## AlNa3P2 (Ibam)
r2SCAN+rVV10 results
formation enthalpy: -0.6 eV atom⁻¹

## Hg2CaO2 (C2/m)
r2SCAN+rVV10 results
formation enthalpy: -1.5 eV atom⁻¹

## InTlS2 (I-42d)
DFT (r2SCAN) results
formation enthalpy: -0.7 eV atom⁻¹

## Th5Ca3P4 (R-3m)
DFT (r2SCAN) results
formation enthalpy: -1.1 eV atom⁻¹